Calculations on Br1 Cl1 Cs1 F1 (P63mc) with r2SCAN+D4 (remark: doubtful: it includes the strain energy of another functional's geometry) yield an energy relative to the composition-weighted average of CsBrF2 and CsBrCl2 in their P63/mmc forms of -1.752 meV atom⁻¹.